Computed values

| compound | system | method | remark | shortest Ti–N bond length [Å] | max. Ti-N bond distance [Å] | minimum substrate–adsorbate bond length d(Ti–F) [Å] | longest Ti–F(ads) bond length [Å] |
|---|---|---|---|---|---|---|---|
| TiN(111), with a full layer of NH in the places of the next N | surface Ti atom (bonded to 3 N, and to 2 F of the adsorbate; 1.0 Å above the adsorbate-free surface's top heavy atom) beside reacted F2 (split into 2 × F (on Ti)), coverage 1.08 per nm² | r2SCAN+rVV10 | an idealized termination; other products may be lower | 1.91 | 2.09 | 1.83 | 1.85 |